DFT results

[r2SCAN] orthorhombic Nb-Ni-Ir compound NbNi2Ir (space group Pmmn): absorptive part of the interband relative permittivity at 0.5 eV = 82, absorptive part of the interband relative permittivity at 0.75 eV = 58, absorptive part of the interband relative permittivity at 1 eV = 48, absorptive part of the interband relative permittivity at 1.25 eV = 48, absorptive part of the interband relative permittivity at 1.5 eV = 45, absorptive part of the interband relative permittivity at 2 eV = 34
[r2SCAN] monoclinic Sr2PtGe (strontium platinum germanide) (space group P2_1/m): absorptive part of the interband relative permittivity at 0.5 eV = 22, absorptive part of the interband relative permittivity at 0.75 eV = 12, absorptive part of the interband relative permittivity at 1 eV = 13, absorptive part of the interband relative permittivity at 1.25 eV = 28, absorptive part of the interband relative permittivity at 1.5 eV = 16, absorptive part of the interband relative permittivity at 2 eV = 11
[r2SCAN] IrAl3 (space group P42/mnm): absorptive part of the interband relative permittivity at 0.5 eV = 1.9, absorptive part of the interband relative permittivity at 0.75 eV = 9.1, absorptive part of the interband relative permittivity at 1 eV = 14, absorptive part of the interband relative permittivity at 1.25 eV = 19, absorptive part of the interband relative permittivity at 1.5 eV = 26, absorptive part of the interband relative permittivity at 2 eV = 23
[r2SCAN] tetragonal Ir-Zn compound IrZn3 (space group I4/mmm): absorptive part of the interband relative permittivity at 3 eV = 13, absorptive part of the interband relative permittivity at 5 eV = 10